## RuN3O3I in P63mc
DFT (LDA) results
remark: doubtful
directional harmonic mean hole mass ⟨1/m_h*⟩⁻¹: 3.668 m0

## FeAcNaH6 in P3m1
DFT-r2SCAN results
remark: doubtful
directional harmonic mean hole mass ⟨1/m_h*⟩⁻¹: 8.564 m0

## C16H11ClO in P1, under uniaxial strain of +2.25% in the [010] direction, other dimensions fixed
rVV10 results
directional harmonic mean hole mass ⟨1/m_h*⟩⁻¹: 2.779 m0
total energy per atom referenced to zero strain: 0.344 meV/atom
stress along the uniaxial loading direction (positive for tension): 0.481 GPa

## Pb3MgS4 in C2/m, +2% (001) biaxial strain, out-of-plane dimension fixed
DFT (LDA) results
directional harmonic mean hole mass ⟨1/m_h*⟩⁻¹: 0.246 m0